{"formula": "rhombohedral MnBaRb2I6", "sg": "R-3", "xc": "r2SCAN+U+rVV10", "magnetic moment [μB per atom]": 0.00}
{"formula": "rhombohedral Ni2Co7Hf3", "sg": "R-3m", "xc": "r2SCAN meta-GGA", "magnetic moment [μB per atom]": 0.73}
{"formula": "monoclinic Ru2ZnSr6O12", "sg": "C2/m", "xc": "r2SCAN meta-GGA", "magnetic moment [μB per atom]": 0.00}
{"formula": "trigonal CrAlCu2O4", "sg": "P-3m1", "xc": "r2SCAN+U", "magnetic moment [μB per atom]": 0.00}
{"formula": "orthorhombic Ni2MnY2", "sg": "Immm", "xc": "r2SCAN meta-GGA", "magnetic moment [μB per atom]": 0.00}
{"formula": "rhombohedral PuCe3Sr4N8", "sg": "R-3m", "xc": "r2SCAN meta-GGA", "magnetic moment [μB per atom]": 0.25}
{"formula": "orthorhombic Au2Pd3V", "sg": "Cmmm", "xc": "r2SCAN meta-GGA", "magnetic moment [μB per atom]": 0.00}
{"formula": "CaY2Al2", "sg": "P4/mbm", "xc": "r2SCAN meta-GGA", "magnetic moment [μB per atom]": 0.23}
{"formula": "orthorhombic SrNpP2O8", "sg": "Cmce", "xc": "r2SCAN meta-GGA", "magnetic moment [μB per atom]": 0.00}
{"formula": "orthorhombic Sn3AuNb12", "sg": "Pmmm", "xc": "r2SCAN meta-GGA", "magnetic moment [μB per atom]": 0.03}
{"formula": "tetragonal BiYBa", "sg": "I4/mmm", "xc": "r2SCAN+rVV10", "magnetic moment [μB per atom]": 0.34}
{"formula": "orthorhombic CoY2B6", "sg": "Pbam", "xc": "r2SCAN meta-GGA", "magnetic moment [μB per atom]": 0.00}